Calculated properties

DFT (r2SCAN) gives monoclinic Sr2CdIrO6 in P21/c, #14 a formation energy from the elements of -1.94 eV per atom.

r2SCAN+rVV10 predicts that rhombohedral AlSi3PSe6 in R3m, #160 has a formation energy from the elements of -0.48 eV per atom.

DFT (r2SCAN) gives monoclinic Ba4Au2Sc2HfO8 in C2/m, #12 a formation energy from the elements of -3.03 eV per atom.

r2SCAN+rVV10 gives Ce3CBi in Pm-3m a formation energy from the elements of -0.61 eV per atom.

r2SCAN+rVV10 predicts that Sb3AsS6 in P21 (no spin) has a formation energy from the elements of -0.27 eV per atom.

DFT (r2SCAN) gives YNb2O6 in Pmc21 a formation energy from the elements of -3.17 eV per atom.

DFT (r2SCAN) gives monoclinic Rb2CdO2 in P2/c, #13 a formation energy from the elements of -1.19 eV per atom.

hybrid DFT (HSE06) gives monoclinic Cs2NaY4CuTa8O28 in C2, #5 a formation energy from the elements of -2.98 eV per atom.

DFT (r2SCAN) gives orthorhombic TaIr3Al2 in Pmma, #51 a formation energy from the elements of -0.79 eV per atom.

DFT (r2SCAN) gives hexagonal LaAgSe in P63/mmc, #194 a formation energy from the elements of -1.24 eV per atom.

r2SCAN+rVV10 gives Ba7Hf4O13(O2)2 in P21/c a formation energy from the elements of -3.30 eV per atom.

r2SCAN+U+rVV10 gives Sr7MnTaW7O32 in P1 a formation energy from the elements of -2.76 eV per atom.

DFT (r2SCAN) predicts that tetragonal Zr4ON in I41md, #109 has a formation energy from the elements of -1.66 eV per atom.

DFT (r2SCAN) predicts that Ta2SnC in P63/mmc has a formation energy from the elements of -0.38 eV per atom.

DFT (r2SCAN) gives KAl3Si2F18 in P-3m1 a formation energy from the elements of -3.60 eV per atom.

DFT (r2SCAN) gives cubic Sc4Pd3Si in Im-3m, #229 a formation energy from the elements of -0.85 eV per atom.